Simulation summary

Task: estimate the r2SCAN result for GaAs [F-43m] (under a constant hydrostatic pressure of 8 GPa, in shear on (111) along [11-2], other stresses relaxed, stress and strain counted from the hydrostatic state).
Answer: d_min(Ga–As) at peak stress (neighbor pairs of the unstrained lattice) 2.38 Å and maximum Ga–As bond length at peak stress (bonds as defined in the unstrained crystal) 2.43 Å

Q: What does r2SCAN give for a Zn atom (bonded to 4 O; 3.87 Å from the defect) at an O vacancy holding one H (charge +1; as H on metal; the missing O was bonded to 2 In and 2 Ga; nearest metals Ga at 1.9 Å, In at 2.2 Å, Ga at 2.6 Å, In at 2.8 Å and In at 3.5 Å) in melt-quenched amorphous InGaZnO₄ (quench rate 270 K/ps) (remark: such values missed their lab check; a learned potential made the glass)?
A: The ⁶⁷Zn quadrupole coupling C_Q (eQV_zz/h) is 16.8 MHz and the EFG asymmetry parameter η is 0.72.

Task: estimate the optB86b-vdW result for a 5-layer stack of MoS2 in AbA BcB AbA BaB AbA stacking (sites lettered from the bottom, anions in capitals) (remark: not checked against measurements).
Answer: interlayer distance between the facing atomic planes of layers 1 and 2 from the bottom 3.037 Å, interlayer distance between the facing atomic planes of layers 2 and 3 from the bottom 3.037 Å, interlayer distance between the facing atomic planes of layers 3 and 4 from the bottom 3.059 Å and interlayer distance between the facing atomic planes of layers 4 and 5 from the bottom 3.060 Å

Q: What does DLPNO-CCSD(T)/CBS//B3LYP-D4 plus ωB97M-V/SMD solvation give for the reaction of Si(OH)F₂-H with F⁻ in water that breaks the Si–H bond (associative attack at 1 molar etchant, with 3 more water molecules included explicitly) (remark: this method missed its lab check; the change with temperature is unreliable)?
A: The log10 of the Eyring rate constant per bond (s⁻¹) at 80 °C and 1 M etchant is -3.9.

Q: What does HSE06 give for a titanium vacancy (V_Ti) in anatase TiO₂ (charge 0, spin 1, about C1 symmetry, nucleus: O with 3 Ti at 1.94 to 1.97 Å, 2.86 Å from the atom with the most spin) (remark: the state is in doubt)?
A: The isotropic hyperfine parameter a for ¹⁷O is -1.51 MHz, the ¹⁷O anisotropic HFCC A_aniso (A∥ = A_iso + 2A_aniso) is -1.06 MHz, the ¹⁷O nuclear quadrupole coupling e²Qq/h is -1.09 MHz, the EFG asymmetry parameter η is 0.29, the Voronoi atomic spin population ρ is 0.010 electrons and the PAW-sphere p spin population of the atom is 0.008 electrons.

Task: estimate the r²SCAN+rVV10 result for Sn-doped polar orthorhombic (Pca2_1) Hf₀.₅Zr₀.₅O₂ with Sn on 6.25% of the cation sites and uncompensated vacancies on 1.56% of the O sites (zero external stress, one special quasi-random Hf₁₅Zr₁₅Sn₂O₆₃ cell, domain-wall-free switching with interchange of the spacer and polar layers) (remark: not checked against measurements).
Answer: energy difference between the reversed and initial states at fixed dopant positions 18.9 meV per formula unit and half of the polarisation reversal 2P_s along the c-axis 50.2 μC cm⁻²

Q: What does r2SCAN give for an O atom (bonded to 3 In and 1 Zn; 2.51 Å from the defect) at an O vacancy (charge +2; the missing O was bonded to 3 In and 1 Zn; nearest metals Zn at 2.3 Å, In at 2.3 Å, In at 2.4 Å, In at 2.7 Å and Zn at 3.1 Å) in amorphous mixed oxide of indium, gallium and zinc in the atomic proportions 10:1:1 (remark: such values missed their lab check; a learned potential made the glass; the sign means little, as η is near 1)?
A: The ¹⁷O quadrupolar coupling constant C_Q is -1.77 MHz and the EFG asymmetry parameter η is 0.94.

Q: What does r²SCAN-D4//ωB97X-D3(BJ) give for gaseous VBr⁻ (quartet, anion of: vanadium monobromide) (remark: a ground state's spin is unsure)?
A: The electronic energy difference (sextet minus quartet) is -0.15 eV.

Q: What does B3LYP-D4/C-PCM give for the intermediate in the aqueous cleavage of the Si-O bond of Si(OH)3-OGa(OH)2(H2O) (a cluster model of a silicate of Ga) by F⁻ (3 further explicit waters, etchant at 1 mol/L, associative path; at this point: adduct)?
A: The length of the Si–O bond to the leaving group is 1.792 Å, the length of the new Si-F bond is 1.731 Å and the entering group–reaction centre–leaving group bond angle is 177 °.

Task: estimate the PBE0-D3(BJ)//ωB97X-D3(BJ) result for gas-phase InOF fragmenting into InO and atomic fluorine (remark: not checked against measurements).
Answer: bond dissociation energy at 0 K 3.82 eV

Q: What does r²SCAN+rVV10 give for monoclinic (P21/c) ZrO2 with Fe on 6.25% of the cation sites and compensating vacancies on 1.56% of the O sites (stress-free, one quasi-random Zr30Fe2O63 cell)?
A: The effective coordination number around Fe is 5.4, the average bond length l_av of Fe is 2.037 Å, the effective coordination number around Zr is 6.6, the average bond length l_av of Zr is 2.137 Å, the effective coordination number around O is 3.4 and the average bond length l_av of O is 2.132 Å.

Q: What does r²SCAN+rVV10 with HSE06 band edges + a hydrogenic model with r²SCAN's band mass give for a substitutional tin impurity at the indium site (Sn_In) in InP (remark: this method missed its lab check)?
A: The charge-state transition level (1+/0) referenced to the VBM is 1.41 eV and the donor ionization energy (1+/0) is 0.01 eV.

Q: What does r²SCAN with semicore states give for an O atom (bonded to 1 In, 1 Ga and 2 Zn at 1.83 to 2.26 Å) in amorphous mixed oxide of indium, gallium and zinc in the atomic proportions 2:1:2 (undefected host, quenched structure no. 2) (remark: such values missed their lab check; a learned potential made the glass)?
A: The ¹⁷O quadrupolar coupling constant C_Q is -1.38 MHz.

Q: What does r2SCAN give for a near-interfacial Si DB (three back bonds to C) with added F in model 2 of a stack of SiO₂ on {0001}-oriented 4H-SiC (4H-SiC(0001) Si-face/SiO₂, interface no. 1, 0.8 Å on the semiconductor side) (remark: one site in one model; the site was built around H, so may be tight; a lower structure may be missing; not checked against measurements)?
A: The energy required to remove the F atom to a free neutral atom at fixed defect charge 0 is 6.22 eV, the binding energy of F relative to the gas-phase atom (Fermi energy at the valence-band maximum of 4H-SiC, positive if favourable) is 4.95 eV, the F binding energy E_b (free-atom reference, positive if bound, E_F at 4H-SiC midgap) is 6.22 eV and the F binding energy E_b (free-atom reference, positive if bound, E_F at the 4H-SiC CBM) is 6.14 eV.

Task: estimate the ωB97M-V//ωB97X-D3(BJ) result for the gas-phase electron-impact dissociative ionization Si(SiH₃)F₃ + e⁻ → F⁺ + Si(SiH₃)F₂ + 2e⁻ (remark: not checked against measurements).
Answer: thermodynamic threshold energy at 0 K 24.26 eV

Task: estimate the ωB97M-V//ωB97X-D3(BJ) result for the gas-phase dissociation Ru(allyl)2(cod) → Ru(allyl)(cod) + allyl (cod: 1,5-cyclooctadiene) (remark: not checked against measurements).
Answer: bond dissociation energy at 0 K 2.46 eV